Task: estimate the GGA-PBEsol result for the (0001) facet of Co3Fe2 in R-3m (4.0-Å-thick slab).
Answer: magnetic moment 2.19 μB per atom

Q: What does optB88-vdW give for the (010) facet of TiRb2F5 in Immm (12.6-Å-thick slab)?
A: The magnetic moment is 0.12 μB per atom.

Task: estimate the r²SCAN result for CoIrHfSc in F-43m.
Answer: magnetic moment 0.26 μB per atom

Q: What does HSE give for AlNi4Fe in C2/m?
A: The magnetic moment is 0.94 μB per atom.

Q: What does r²SCAN+SOC give for HfVZrCrN4 in Pmm2?
A: The magnetic moment is 0.59 μB per atom.

Q: What does LDA (VWN) give for MnK2H6 in Fm-3m?
A: The magnetic moment is 0.33 μB per atom.

Q: What does LDA give for the (110) facet of ZnCoRhMn in F-43m (6.1-Å-thick slab)?
A: The magnetic moment is 0.92 μB per atom.

Q: What does BEEF-vdW give for ZrTaCo4 in F-43m?
A: The magnetic moment is 0.27 μB per atom.

Task: estimate the r²SCAN result for NiMnRh4Se12 in P-1.
Answer: magnetic moment 0.10 μB per atom

Task: estimate the vdW-DF-C09 result for NiCo4 in I4/m.
Answer: magnetic moment 1.39 μB per atom

Task: estimate the rev-vdW-DF2 result for the (100) facet of Co2RhIr in I-4m2 (7.2-Å-thick slab).
Answer: magnetic moment 0.95 μB per atom

Q: What does r²SCAN give for a 2D slab of NiPSe3 in C2/m (number of layers: 1) (remark: not the ground state)?
A: The magnetic moment is 0.40 μB per atom.

Task: estimate the r²SCAN+rVV10 result for a 2D slab of MnTe2 in P-3m1 (2 monolayers).
Answer: magnetic moment 1.02 μB per atom

Q: What does OFR2 give for CrFrSe2 in R-3m?
A: The magnetic moment is 0.75 μB per atom.

Task: estimate the SCAN+rVV10 result for ReTl2Cl2Br4 in C2/m (remark: not the ground state).
Answer: magnetic moment 0.33 μB per atom

Q: What does HSE give for the (100) facet of Pt2MnZr in I-4m2 (3.9-Å-thick slab)?
A: The magnetic moment is 1.26 μB per atom.

Q: What does HLE16 give for the (110) facet of thortveitite-type Co2As2O7 (5.0-Å-thick slab)?
A: The magnetic moment is 0.55 μB per atom.

Q: What does GGA-PBEsol give for the (110) facet of Ga2PdMn in P4/mmm (5.9-Å-thick slab)?
A: The magnetic moment is 0.79 μB per atom.

Q: What does optB86b-vdW+SOC give for a thin (100)-oriented layer of AlMn (≈8-Å-thick layer, indices in the ordered crystal's lattice basis)?
A: The magnetic moment is 1.20 μB per atom.

Q: What does HSEsol give for Ta4WCrZr2C8 in P-1?
A: The magnetic moment is 0.15 μB per atom.

Q: What does HISS give for the (001) facet of PtEuGe in P213 (12.9-Å-thick slab)?
A: The magnetic moment is 2.37 μB per atom.

Task: estimate the BEEF-vdW result for a thin (10-10)-oriented layer of NiCoGe (≈11-Å-thick layer, indices in the ordered crystal's lattice basis) (remark: doubtful).
Answer: magnetic moment 0.17 μB per atom

Task: estimate the GGA-PBEsol result for Ni3PdCu in Cmcm.
Answer: magnetic moment 0.41 μB per atom

Q: What does optPBE-vdW give for the (010) facet of Co2MoTi3Si3 in Amm2 (5.4-Å-thick slab)?
A: The magnetic moment is 0.13 μB per atom.

Q: What does LDA give for the (001) surface of rock-salt CrN in Fm-3m (6.1 Å film) (remark: not the ground state)?
A: The magnetic moment is 0.75 μB per atom.

Task: estimate the PBEsol+SOC result for the (110) facet of BiMnO4 in I41/amd (5.1-Å-thick slab).
Answer: magnetic moment 0.33 μB per atom

Q: What does r²SCAN give for LiDySe2 in R-3m?
A: The magnetic moment is 1.25 μB per atom.

Q: What does HISS give for Tl2MnCl2Br4 in I4/mmm?
A: The magnetic moment is 0.33 μB per atom.

Task: estimate the r²SCAN result for the (11-20) surface of KLiMnCl6 in P312 (9.3 Å film).
Answer: magnetic moment 0.33 μB per atom

Task: estimate the HSE result for the (11-20) surface of Eu in P63/mmc (11.4 Å film).
Answer: magnetic moment 7.87 μB per atom

Q: What does r²SCAN give for a 2D slab of NiCo3O8 in R-3m (2 monolayers)?
A: The magnetic moment is 0.25 μB per atom.

Q: What does GGA-PBEsol give for the (11-20) facet of Cu3Co in P-6m2 (5.0-Å-thick slab)?
A: The magnetic moment is 0.40 μB per atom.